Q: What does TASK give for interstitial H near the interface of SiO2 on the polar faces of 4H-SiC (2.0 Å into the amorphous SiO2 from interface 2, the C face, (000-1), of 4H-SiC against SiO2, bonded to 1 O at charge +1, bonded to 1 C at charge -1) (remark: one site in one model; shallow levels aren't counted; the H stays a proton, with its electrons on the stack's own atoms; its depth differs with its charge)?
A: The stable charge with the Fermi level at the VBM of 4H-SiC is 1 e and the stable charge with the Fermi level at the CBM of 4H-SiC is -1 e.